Simulation summary

a single W adatom on two layers of pseudomorphic Nb on Mo(110)
functional: RPBE
remark: not checked against measurements; the added element's arrangement is assumed
lowest hopping diffusion barrier: 0.379 eV

alpha-Al2O3 [R-3c], Ga on Al's site next to N on O's site, charge +4, C1 symmetry, local vibrational mode: the 2nd highest of 2, an asymmetric O-N-O stretch
functional: r²SCAN
remark: its lab check passed, but had no case like this
ν_harm(¹⁵N) − ν_harm(¹⁴N) for isotopic substitution of the defect N: -13.8 1/cm
Δω_harm (¹⁶O → ¹⁸O at an O site 1.39 Å from the defect N): -11.1 1/cm

reaction SiH3Cl* → SiH3* + Cl* on Ni-terminated δ-Ni2Si(100) (axes b < a < c) precovered with 2.9 CH2CHCH2 per nm², A = 1.05 nm²
functional: rev-vdW-DF2
remark: the barrier may be too high, as the path starts above the reactants' lowest state; the layer rearranges into a higher form than its reference, and a lower one may exist; the barrier may be too low, as DFT didn't follow the whole path
r(Si···Cl) of the scissile bond in the transition structure: 2.97 Å
imaginary frequency of the transition state (magnitude, rigid slab): 36 1/cm
net atomic Bader charges summed over the adsorbate in the transition state: -0.41 e
ZPE(TS) − ZPE(reactant state): 0.01 eV

C_O-H complex near the a-SiO2/a-InGaZnO4 interface, 1.2 Å into the a-SiO2 from interface 1
functional: r²SCAN
remark: one site in one model; shallow levels aren't counted; the passivant doesn't stay bonded at the defect; includes a wider rearrangement of the stack
stable charge state q at EF = EV (amorphous InGaZnO4): 7 e
charge state of lowest formation energy at the conduction band minimum of amorphous InGaZnO4: 0.00 e

ZnSe (zinc selenide) [F-43m, No. 216], Cu_Zn at the Zn core of the 30° Shockley partial dislocation, Burgers vector 1/6⟨112⟩, line along ⟨110⟩, glide plane (111), core structure: glide set, unreconstructed, one defect per 16.0 Å of line
functional: HSE06 on r²SCAN geometries
remark: not checked against measurements
ground-state charge of the core-segregated defect with EF at the middle of the band gap: -1 e
lowest-formation-energy charge state in the bulk crystal, EF at midgap: -1 e
charge transition level ε(0/-1) in the bulk, relative to the VBM: 0.64 eV

B grain-boundary diffusion in fcc Ir along the Σ5 (310)[001] symmetric tilt boundary
functional: r²SCAN
remark: this method missed its lab check
excess energy of B on a substitutional site over the most favorable B configuration there: 1.14 eV
interstitial boron energy relative to the most stable boron state there: 0.00 eV

siloxane-bridged α-quartz SiO2(0001) with 3.5 HBr/nm² adsorbed on the bare surface, reaction HBr(g) → HBr(surface, split or whole), cell area 1.44 nm²
functional: HSE06//r²SCAN+rVV10
remark: not checked against measurements; a rebuilt layer, which a real surface needn't reach
mean energy change of the reaction on going from 2.8 nm⁻² to this coverage: -0.16 eV

aqueous TaO(OH)2-OTaO(OH)2 + H2SO4 reaction (Ta–O cleavage, Ta2O5 cluster model), extra explicit H2O: 3, etchant: 1 mol/L, preassociated, pathway: metal binds incoming ligand first
functional: ωB97M-V/C-PCM//B3LYP-D4
remark: this method missed its lab check; the change with temperature is unreliable; the metal has fewer neighbors than in many solids, so may react far more easily than its film; the metal may hold too few waters; ωB97M-V's barriers on metals are below measured ones; forms with a further bridge, which can be much lower, were left out
log10 k (Eyring, per bond, k in s⁻¹, 80 °C, 1 M preassociated etchant): 0.8

hydroxylated monoclinic HfO2(-111), with 2.3 terminal OH and 2.3 bridging OH per nm², reaction O-H* + InCp → O-In* + CpH (first ligand exchange), 1.31 nm² cell
functional: RPBE//r²SCAN+rVV10
remark: not checked against measurements
reactant adsorption energy (negative if bound): 0.32 eV
reaction energy at the best site found, after byproduct desorption and relative to the separated reactants: -0.01 eV

amorphous In2O3, O atom (bonded to 4 In; 3.82 Å from the defect) at interstitial H (charge -1; as a hydroxyl; nearest metals In at 2.5 Å, In at 2.7 Å, In at 2.8 Å, In at 2.9 Å and In at 2.9 Å)
functional: r²SCAN
remark: such values missed their lab check; a learned potential made the glass; it may ionize in a larger cell; metals trap two of the electrons, and in HSE06 such forms are almost never as stable as charge +1; includes a lasting rearrangement of the glass
¹⁷O quadrupole coupling constant (C_Q): 1.26 MHz
EFG tensor asymmetry: 0.81

In-Zn-O in the amorphous phase (In:Zn at. ratio 1:5), O atom (bonded to 4 Zn at 1.93 to 2.07 Å), quenched structure 5, no defects
functional: HSE06 on r²SCAN geometries
remark: such values missed their lab check; a learned potential made the glass
¹⁷O quadrupole coupling constant (C_Q): 2.70 MHz

HfZrO4 (HZO) [Pc, No. 7], C substituting for O next to Y substituting for Zr (C_O–Y_Zr), polar orthorhombic phase, Hf and Zr in alternate (001) planes, charge +2, spin 1/2, on the O site with 2 Hf and 2 Zr at a mean 2.19 Å, about C1 symmetry, nucleus: Hf with 6 O at 2.02 to 2.30 Å and 1 C at 2.26 Å, 2.26 Å from the atom with the most spin
functional: HSE06
local spin population from Voronoi analysis: 0.077 electrons
integrated s spin density inside the atomic PAW sphere: 0.001 electrons
atomic p spin population ρp (PAW sphere): 0.006 electrons
Nd↑ − Nd↓ in the atom's PAW sphere: 0.066 electrons

4H-silicon carbide, B substituting for C next to Mg substituting for Si (B_C–Mg_Si), 4H polytype, charge 0, spin 1/2, on the hexagonal site of Si and the quasi-cubic site of C, about C1 symmetry, nucleus: C with 4 Si at 1.88 to 1.89 Å, 2.9 Å from the atom with the most spin
functional: r²SCAN on HSE06 geometries
remark: this charge is never the stable one
local spin population from Voronoi analysis: 0.057 electrons

hydrolytic Si–N scission by the acid H3O⁺(aq) in a SiF3-N(SiH3)2 cluster representing silicon nitride, 4 additional explicit water molecules, 1 M etchant, associative mechanism
functional: PBE0-D3(BJ)/SMD//B3LYP-D4
remark: this method missed its lab check; probably too high, as the hydronium must stay beside the bond
relative Gibbs energy of the pre-reactive complex (25 °C, separated reactants as zero): 33.6 kJ mol⁻¹
first transition-state free energy referenced to the reactants at infinite separation (silicon–oxygen bond formation, 25 °C): 49.1 kJ mol⁻¹
ΔG of the first intermediate (adduct) vs. separated reactants at 25 °C: 35.9 kJ mol⁻¹
TS2 free energy vs. free reactants (2 H transfers, 25 °C): 49.3 kJ mol⁻¹
G_rel of intermediate 2 (adduct, 25 °C, reference: reactants at infinite separation): 26.1 kJ mol⁻¹
G(TS3, Si-N breaking) − ΣG(isolated reactants) at 25 °C: 33.0 kJ mol⁻¹

OsAl [Pm-3m, No. 221], substrate-free layer, 3.03 nm thick, parallel to the (111) plane, 35 atomic planes, both outermost planes Al, [1-21] transport at 300 K
functional: RPBE on rescaled r²SCAN geometries
remark: not checked against measurements
G_ball/W (ΔEF = -0.2 eV): 35.6 G₀/nm
G_ball/W (ΔEF = -0.1 eV): 36.0 G₀/nm
G_ball/W (ΔEF = +0.1 eV): 30.2 G₀/nm
G_ball/W (ΔEF = +0.2 eV): 29.1 G₀/nm

Ni (nickel) [Fm-3m, No. 225], Br diffusing interstitially, ferromagnetic state
functional: r²SCAN + harmonic transition-state theory on rescaled RPBE geometries and vibrations
remark: not checked against measurements; the small cell strains the interstitial, raising its energy; the small cell strains the saddle, raising its energy; this functional tends to overestimate metals' moments; most of the impurity would be trapped at vacancies, so a measured diffusivity would be lower
log₁₀[D(100 °C)/(m² s⁻¹)]: -13.5
log₁₀[D(400 °C)/(m² s⁻¹)]: -10.8
log₁₀[D(800 °C)/(m² s⁻¹)]: -9.5
diffusion Ea (local Arrhenius slope, 400 °C): 0.45 eV
log10 of the diffusion pre-exponential factor D0 (m²/s) at 400 °C: -7.4

the gas-phase protolysis SiHF3 + H2 → SiH2F2 + HF
functional: transition-state theory with Eckart tunneling on PBE0-D3(BJ)//ωB97X-D3(BJ)
remark: the same calculation in ωB97M-V missed its lab check on rates
log₁₀ of the rate coefficient in cm³ molecule⁻¹ s⁻¹ at 100 °C in the high-pressure limit: -45.2
log₁₀ of the rate coefficient in cm³ molecule⁻¹ s⁻¹ at 200 °C in the high-pressure limit: -38.1
log₁₀ of the rate coefficient in cm³ molecule⁻¹ s⁻¹ at 300 °C in the high-pressure limit: -33.4
log₁₀ of the rate coefficient in cm³ molecule⁻¹ s⁻¹ at 400 °C in the high-pressure limit: -30.1

TaSi2 (tantalum disilicide) [P6_222, No. 180], substrate-free layer, 1.13 nm thick, parallel to the (10-11) plane, atomic layers: 29, termination: Si on both faces, as-cut spacing to next Si layer: 0.67 Å, temperature: 300 K, transport direction: [1-210], projection: atomic spheres
functional: r²SCAN
fraction of the ballistic conductance carried by layer 7 from the top (Ta): 7.4 %
fraction of the ballistic conductance carried by layer 8 from the top (Si): 1.3 %
fraction of the ballistic conductance carried by layer 9 from the top (Si): 0.7 %
fraction of the ballistic conductance carried by layer 10 from the top (Si): 0.9 %
fraction of the ballistic conductance carried by layer 11 from the top (Si): 0.9 %
fraction of the ballistic conductance carried by layer 12 from the top (Si): 0.7 %

amorphous In-Ga oxide (In:Ga = 1:2), In atom (bonded to 5 O; 2.78 Å from the defect) at an O vacancy holding one H (charge -1; as H on metal; the missing O was bonded to 1 In and 2 Ga; nearest metals Ga at 1.5 Å, In at 1.6 Å, Ga at 2.3 Å, Ga at 3.3 Å and In at 3.4 Å)
functional: HSE06 on r²SCAN geometries
remark: such values missed their lab check, which had only other elements; a learned potential made the glass; metals trap two of the electrons, and in HSE06 such forms are almost never as stable as charge +1
¹¹⁵In NQCC (C_Q): -108 MHz

clean aluminum (111) surface, ordered monolayer of the carboxylic acid C3H6O2 (R-COOH → RCOO* + ½ H2, R = ethyl), grafting density 4.15 molecules/nm², 2 per simulation cell
functional: r²SCAN+rVV10 on rev-vdW-DF2 geometries
remark: not checked against measurements
work function Φ of the uncoated substrate: 4.15 eV

RhCl3* scission to RhCl2* + Cl* on Si-terminated RhSi (011) (MnP structure type, axis convention b < a < c) precovered by 8.2 I nm⁻², A = 1.58 nm²
functional: harmonic transition-state theory on rev-vdW-DF2
remark: this method missed its lab check on clean surfaces' barriers; the layer rearranges into a higher form than its reference, and a lower one may exist; the saddle has no imaginary mode on a rigid slab; may be too fast, as any rise to the separated fragments isn't counted
log10 of the forward rate constant in s⁻¹ at 200 °C: 5.8
log10 of the forward rate constant in s⁻¹ at 300 °C: 7.1
log10 of the forward rate constant in s⁻¹ at 400 °C: 7.9

zinc-blende indium phosphide, Mg substituting for In next to H in an interstitial position (Mg_In–H_i), charge 0, atom: P with 1 H at 1.41 Å and 3 In at 2.58 Å, 1.4 Å from the defect
functional: HSE06 ΔSCF on r²SCAN geometries
remark: such values missed their lab check, which had only other elements; one k-point can split like atoms by about 0.3 eV
change in phosphorus 2p binding energy from its perfect-crystal value: 0.81 eV

amorphous mixed oxide of indium, gallium and zinc in the atomic proportions 2:3:1, O atom (bonded to 2 In, 1 Ga and 1 Zn at 1.88 to 2.26 Å), quenched structure 6, no defects
functional: r²SCAN
remark: such values missed their lab check; a learned potential made the glass
¹⁷O quadrupole coupling constant (C_Q): -1.60 MHz
EFG tensor asymmetry: 0.68

amorphous mixed oxide of indium, gallium and zinc in the atomic proportions 4:1:1, O atom (bonded to 2 In, 1 Ga and 1 Zn; 3.18 Å from the defect) at interstitial H (charge -1; as a hydroxyl; nearest metals In at 2.6 Å, In at 2.6 Å, In at 2.7 Å, Ga at 3.1 Å and In at 3.1 Å)
functional: LAK on r²SCAN geometries
remark: such values missed their lab check; a learned potential made the glass; metals trap two of the electrons, and in HSE06 such forms are almost never as stable as charge +1; includes a lasting rearrangement of the glass; the sign means little, as η is near 1
¹⁷O quadrupole coupling constant (C_Q): -2.15 MHz